DFT results

## clean α-Al<sub>2</sub>O<sub>3</sub>(0001) slab, Cl atom (bonded to Si, and to Al of the surface) of intact adsorbed SiMe3Cl, areal coverage of 0.73 per square nanometer
r2SCAN+rVV10 results
remark: at best metastable, as a reacted form is lower
bond length Cl-Si: 2.17 Å
bond length Cl-Al (to the surface): 2.36 Å
height above the adsorbate-free surface's top heavy atom: 2.6 Å

## amorphous SiO<sub>2</sub> with 4.1×10¹⁴ OH/cm², reaction O-H* + Ru(EtCp)2 → O-Ru(EtCp)* + EtCpH (Ru(EtCp)2 = bis(ethylcyclopentadienyl)ruthenium) at a full inhibitor layer of (3-aminopropyl)triethoxysilane (bound by APTES + H* → SiC7H18NO2* + C2H6O; 1.4 per nm²), less one molecule per cell,, 1.45 nm² surface unit cell
r2SCAN+rVV10 results
remark: not checked against measurements; one patch of a glass that a learned potential made; the slab has a lower form
transition-state energy (relative to the separated reactants): 1.22 eV
activation barrier (from the adsorbed state): 2.43 eV
reaction energy (from the separated reactants to the adsorbed products): 0.27 eV
reaction energy (from the separated reactants to the separated products): 1.92 eV

## gas-phase dissociative ionization e⁻ + SbH2Ph → SbHPh + H⁺ + 2 e⁻
CCSD(T)//ωB97X-D3(BJ) results
remark: not checked against measurements
thermochemical threshold energy at 0 K: 16.31 eV

## non-crystalline AlOF, vacancy left by removing a top Al atom (originally bonded to 4 F and 2 O) and 3 F, surface: rebuilt, cell area: 1.39 nm²
RPBE//r2SCAN+rVV10 results
remark: not checked against measurements; one site of one small amorphous model
change in energy once the other metal atoms can change sites: -0.27 eV

## V_O defect in amorphous Ga-Zn oxide, Ga/Zn = 1/2, model 7 (156 atoms/cell), Fermi level at E<sub>C</sub>, reservoir ½O<sub>2</sub>
HSE results
remark: a learned potential made the glass; not checked against measurements
formation energy at the most stable site (charge +2): 2.93 eV
formation energy at the most stable site (charge 0): 2.84 eV

## non-crystalline InGaZnO<sub>4</sub> formed by cooling at 3 kelvin per picosecond, O atom (bonded to 2 In, 1 Ga and 1 Zn at 1.85 to 2.26 Å), quenched structure 1, no defects
HSE06 on r2SCAN geometries results
remark: such values missed their lab check; a learned potential made the glass
quadrupole coupling C_Q of ¹⁷O: -4.01 MHz

## gas-phase dissociation AlH(OSiMe3)⁻ → Al(OSiMe3) + H⁻
ωB97M-V//ωB97X-D3(BJ) results
remark: not checked against measurements
dissociation energy at 0 K: 1.82 eV

## an isolated pair of neutral He and Zr atoms, lowest electronic state found, head-on collision, by centre-of-mass energy
scalar-relativistic ωB97M-V results
remark: not checked against measurements
distance of closest approach (at 1000 eV): 0.2559 Å
distance of closest approach (at 3000 eV): 0.1446 Å

## adsorbate-free Ru (0001) facet, N atom (bonded to 2 H and C, and to Ru of the surface) of intact adsorbed aniline, areal coverage of 0.99 per square nanometer
RPBE ΔSCF on r2SCAN+rVV10 geometries results
remark: not checked against measurements
core-level N 1s binding-energy shift (relative to N bonded to 2 H and C in gaseous aniline, after adding the adsorbate-free surface's work function): 0.17 eV

## chlorine-covered silicon (001)-2×1 surface containing rebonded SB steps, reaction H2(g) + Cl* → H* + HCl(g) (exchange with a surface group; the two bonds swap partners) at a surface Si atom that is rebonded to a step, surface cell area 4.73 nm²
rev-vdW-DF2//r2SCAN+rVV10 results
remark: not checked against measurements
adsorption energy before reaction (negative if bound): -0.08 eV
reaction energy (from the separated reactants to the separated products): 0.77 eV
reaction energy (from the separated reactants to the adsorbed products, before desorption): 0.87 eV

## freestanding HfO<sub>2</sub> membrane with (-111) faces and 6 cation layers, derived from the monoclinic P21/c polymorph, magnesium doping in the innermost layers, 1 Mg in place of Hf plus 1 O vacancy per 44 Å², bare surfaces
PBEsol on r2SCAN+rVV10 geometries results
remark: not checked against measurements
solution energy (taking up rock-salt MgO and giving off monoclinic HfO2): 1.953 eV per Mg
magnitude of the change on doping in the vacuum-level step: 0.18 eV

## a-In-Zn-O (cation ratio In:Zn = 1:3), Zn atom (bonded to 4 O; to 5 O without the defect; 2.65 Å from the defect) at an O vacancy holding one H (charge -1; as H on metal; the missing O was bonded to 1 In and 3 Zn; nearest metals Zn at 1.5 Å, Zn at 1.7 Å, Zn at 1.8 Å, Zn at 2.6 Å and Zn at 2.9 Å)
LAK on r2SCAN geometries results
remark: such values missed their lab check; a learned potential made the glass; metals trap two of the electrons, and in HSE06 such forms are almost never as stable as charge +1
quadrupole coupling C_Q of ⁶⁷Zn: 19.9 MHz